Q: What does r2SCAN meta-GGA give for the (2 1 1) surface plane of Co$_2$Mg$_3$ [P4$_1$32]?
A: The work function is 3.54 eV.

Task: estimate the r2SCAN meta-GGA result for the (0 0 1) surface plane of Fe$_4$WSiB$_2$ [I4/mcm].
Answer: work function 4.99 eV

Q: What does r2SCAN meta-GGA give for the (121) surface of FeNi2Ge3 [Pnma]?
A: The work function is 4.58 eV.

Q: What does r2SCAN meta-GGA give for the (2 1 1) surface plane of MnGe [P4/mmm]?
A: The work function is 4.15 eV.

Q: What does DFT (PBEsol) give for the (0 1 0) surface plane of Ti$_3$BO [Cmcm]?
A: The work function is 3.95 eV.

Q: What does r2SCAN meta-GGA give for the (201) surface of HfMnSi [Pnma]?
A: The work function is 3.94 eV.

Q: What does r2SCAN meta-GGA give for the (1 1 0) surface plane of Heusler SnNbNi$_2$ (spin-paired calculation)?
A: The work function is 4.62 eV.

Q: What does r2SCAN meta-GGA give for the (2 2 1) surface plane of L12 AlFe$_3$?
A: The work function is 4.34 eV.